{"formula": "scandium orthoarsenate", "sg": "I-4", "case": "lattice fixed to that of AlAsO4", "xc": "DFT-PBE", "average distance from each atom to its closest neighbor [angstrom]": 1.753, "avg. NN distance at the Sc site (4 neighbors) [angstrom]": 1.976}
{"formula": "Ta3Zn", "sg": "Pmm2", "case": "lattice fixed to that of Hf3Zn", "xc": "DFT-PBEsol", "average distance from each atom to its closest neighbor [angstrom]": 2.964, "avg. NN distance at the Ta site (12 neighbors) [angstrom]": 3.032}
{"formula": "hexagonal-diamond germanium", "sg": "P63/mmc", "case": "[1-100], [0001] shear strain component = +1.5%", "xc": "DFT-PBE", "average distance from each atom to its closest neighbor [angstrom]": 2.489, "shortest Ge nearest-neighbour distance [angstrom]": 2.488, "largest Ge–ligand distance in the first coordination shell [angstrom]": 2.508}
{"formula": "RuCo3NiSi10", "sg": "Imm2", "case": "+3% biaxial strain in the (001) plane, other dimensions held", "xc": "DFT-r2SCAN", "average distance from each atom to its closest neighbor [angstrom]": 2.348, "shortest Co nearest-neighbour distance [angstrom]": 2.330, "largest Co–ligand distance in the first coordination shell [angstrom]": 2.367}
{"formula": "FePt2Pd", "sg": "P4/mmm", "case": "on the lattice of FePt2Co", "xc": "DFT-PBEsol", "average distance from each atom to its closest neighbor [angstrom]": 2.642, "avg. NN distance at the Pd site (12 neighbors) [angstrom]": 2.651}
{"formula": "VWO5", "sg": "I4mm", "case": "lattice fixed to that of HfWO5", "xc": "DFT-PBEsol", "average distance from each atom to its closest neighbor [angstrom]": 1.906, "avg. NN distance at the V site (5 neighbors) [angstrom]": 1.940}
{"formula": "ZrGeH3", "sg": "Cmcm", "case": "lattice fixed to that of ZrPbH3", "xc": "DFT-PBE", "average distance from each atom to its closest neighbor [angstrom]": 1.980, "avg. NN distance at the Ge site (2 neighbors) [angstrom]": 1.955}
{"formula": "Ca2RuTaO6", "sg": "P4/mmm", "case": "lattice fixed to that of Sr2RuTaO6", "xc": "DFT-PBEsol", "average distance from each atom to its closest neighbor [angstrom]": 2.099, "avg. NN distance at the Ca site (12 neighbors) [angstrom]": 2.826}
{"formula": "ZrSeTe", "case": "two-dimensional structure", "xc": "DFT-PBE", "average distance from each atom to its closest neighbor [angstrom]": 2.762, "geometric thickness (center to center of the outermost atoms) [angstrom]": 3.661, "length of lattice vector a [angstrom]": 3.889, "cell length b [angstrom]": 6.741, "avg. NN distance at the Zr site (8 neighbors) [angstrom]": 3.055}
{"formula": "Sn4Si4C5Ge3", "sg": "Pm", "case": "-2.25% biaxial strain in the (100) plane, other dimensions held", "xc": "DFT-r2SCAN", "average distance from each atom to its closest neighbor [angstrom]": 2.052, "shortest Si nearest-neighbour distance [angstrom]": 1.864, "largest Si–ligand distance in the first coordination shell [angstrom]": 2.007}
{"formula": "CaAu5", "sg": "F-43m", "case": "(111) plane strained biaxially by -3%, remaining dimensions unchanged", "xc": "DFT-PBEsol", "average distance from each atom to its closest neighbor [angstrom]": 2.806, "shortest Au nearest-neighbour distance [angstrom]": 2.642, "largest Au–ligand distance in the first coordination shell [angstrom]": 3.349}
{"formula": "Zr2Pt3S2Se8", "sg": "P-3m1", "case": "+3.6% strain along the [11-20] axis, no transverse cell relaxation", "xc": "PBE+D3(BJ)", "average distance from each atom to its closest neighbor [angstrom]": 2.552, "shortest Pt nearest-neighbour distance [angstrom]": 2.510, "largest Pt–ligand distance in the first coordination shell [angstrom]": 2.541}
{"formula": "Cr3Fe3GaBi", "sg": "Pm", "case": "-4.5% uniaxial strain along [100], other dimensions held", "xc": "DFT-PBEsol", "average distance from each atom to its closest neighbor [angstrom]": 2.442, "shortest Fe nearest-neighbour distance [angstrom]": 2.336, "largest Fe–ligand distance in the first coordination shell [angstrom]": 2.985}
{"formula": "HgCdSeTe", "sg": "Pmm2", "case": "(010) plane strained biaxially by -4.5%, remaining dimensions unchanged", "xc": "DFT-r2SCAN", "average distance from each atom to its closest neighbor [angstrom]": 2.645, "shortest Cd nearest-neighbour distance [angstrom]": 2.605, "largest Cd–ligand distance in the first coordination shell [angstrom]": 2.739}
{"formula": "LaFeCrO4", "sg": "R3m", "case": "lattice fixed to that of LuFeCrO4", "xc": "DFT-PBE", "average distance from each atom to its closest neighbor [angstrom]": 1.984, "avg. NN distance at the La site (6 neighbors) [angstrom]": 2.314}
{"formula": "zinc metavanadate", "sg": "C2", "case": "+1.5% strain along the [001] axis, no transverse cell relaxation", "xc": "DFT-PBEsol", "average distance from each atom to its closest neighbor [angstrom]": 1.738, "shortest V nearest-neighbour distance [angstrom]": 1.659, "largest V–ligand distance in the first coordination shell [angstrom]": 1.662}
{"formula": "L12 Fe3Ga", "sg": "Pm-3m", "case": "(001) plane strained biaxially by +1.5%, remaining dimensions unchanged", "xc": "DFT-PBEsol", "average distance from each atom to its closest neighbor [angstrom]": 2.578, "shortest Ga nearest-neighbour distance [angstrom]": 2.578, "largest Ga–ligand distance in the first coordination shell [angstrom]": 2.597}
{"formula": "molybdenum(IV) sulfide", "case": "two-dimensional structure, biaxial strain ε∥ = +0.8%", "xc": "DFT-PBEsol", "average distance from each atom to its closest neighbor [angstrom]": 2.396, "geometric thickness (center to center of the outermost atoms) [angstrom]": 3.100, "shortest Mo nearest-neighbour distance [angstrom]": 2.396, "largest Mo–ligand distance in the first coordination shell [angstrom]": 2.396}
{"formula": "gallium(II) telluride", "case": "two-dimensional structure", "xc": "DFT-PBEsol", "average distance from each atom to its closest neighbor [angstrom]": 2.551, "geometric thickness (center to center of the outermost atoms) [angstrom]": 4.990, "length of lattice vector a [angstrom]": 4.051, "avg. NN distance at the Te site (3 neighbors) [angstrom]": 2.665}
{"formula": "LiAgTaNbO6", "sg": "R3", "case": "+2% uniaxial strain along [1-100], other dimensions held", "xc": "DFT-PBEsol", "average distance from each atom to its closest neighbor [angstrom]": 1.980, "shortest Li nearest-neighbour distance [angstrom]": 2.192, "largest Li–ligand distance in the first coordination shell [angstrom]": 2.271}
{"formula": "CsKO", "sg": "F-43m", "case": "+1.6% biaxial strain in the (111) plane, other dimensions held", "xc": "DFT (LDA)", "average distance from each atom to its closest neighbor [angstrom]": 2.848, "shortest O nearest-neighbour distance [angstrom]": 2.834, "largest O–ligand distance in the first coordination shell [angstrom]": 2.903}
{"formula": "MoPt2", "sg": "Immm", "case": "+4.5% shear strain between [001] and [010]", "xc": "DFT-PBEsol", "average distance from each atom to its closest neighbor [angstrom]": 2.703, "shortest Mo nearest-neighbour distance [angstrom]": 2.708, "largest Mo–ligand distance in the first coordination shell [angstrom]": 2.796}
{"formula": "rhombohedral aluminium carbide", "case": "+3% strain along the [0001] axis, no transverse cell relaxation", "xc": "DFT-PBEsol", "average distance from each atom to its closest neighbor [angstrom]": 1.992, "shortest C nearest-neighbour distance [angstrom]": 1.960, "largest C–ligand distance in the first coordination shell [angstrom]": 2.249}
{"formula": "θ-Al2O3", "sg": "C2/m", "case": "+1.12% shear strain between [001] and [010]", "xc": "DFT-PBE", "average distance from each atom to its closest neighbor [angstrom]": 1.802, "shortest O nearest-neighbour distance [angstrom]": 1.771, "largest O–ligand distance in the first coordination shell [angstrom]": 2.036}
{"formula": "RuCoNiSi6", "sg": "Imm2", "case": "[100], [001] shear strain component = +1.5%", "xc": "DFT (LDA)", "average distance from each atom to its closest neighbor [angstrom]": 2.307, "shortest Ni nearest-neighbour distance [angstrom]": 2.315, "largest Ni–ligand distance in the first coordination shell [angstrom]": 2.335}
{"formula": "Ga2PSb", "sg": "P-4m2", "case": "(001) plane strained biaxially by +1.5%, remaining dimensions unchanged", "xc": "DFT-PBEsol", "average distance from each atom to its closest neighbor [angstrom]": 2.484, "shortest Sb nearest-neighbour distance [angstrom]": 2.615, "largest Sb–ligand distance in the first coordination shell [angstrom]": 2.615}
{"formula": "Sn3Ge5C2", "sg": "Imm2", "case": "+3% biaxial strain in the (001) plane, other dimensions held", "xc": "DFT-PBE", "average distance from each atom to its closest neighbor [angstrom]": 2.398, "shortest Ge nearest-neighbour distance [angstrom]": 2.249, "largest Ge–ligand distance in the first coordination shell [angstrom]": 2.678}
{"formula": "delta-niobium mononitride", "xc": "DFT-PBEsol", "remark": "doubtful", "average distance from each atom to its closest neighbor [angstrom]": 2.189}
{"formula": "Hf2ZrS6", "sg": "C2/m", "case": "(001) plane strained biaxially by -4.5%, remaining dimensions unchanged", "xc": "PBE+D3(BJ)", "average distance from each atom to its closest neighbor [angstrom]": 2.508, "shortest S nearest-neighbour distance [angstrom]": 2.503, "largest S–ligand distance in the first coordination shell [angstrom]": 2.547}
{"formula": "Sn4SSe7", "sg": "Pm", "case": "on the lattice of W4SSe7", "xc": "PBE+D3(BJ)", "average distance from each atom to its closest neighbor [angstrom]": 2.585, "avg. NN distance at the Sn site (6 neighbors) [angstrom]": 2.848}
{"formula": "Hf2TiGeO8", "sg": "P2/m", "case": "on the lattice of Hf2SnGeO8", "xc": "DFT-PBEsol", "average distance from each atom to its closest neighbor [angstrom]": 1.987, "avg. NN distance at the Ti site (6 neighbors) [angstrom]": 2.005}
{"formula": "InGa5N6", "sg": "P31m", "case": "+2% biaxial strain in the (10-10) plane, other dimensions held", "xc": "DFT-PBEsol", "average distance from each atom to its closest neighbor [angstrom]": 1.983, "shortest Ga nearest-neighbour distance [angstrom]": 1.946, "largest Ga–ligand distance in the first coordination shell [angstrom]": 2.004}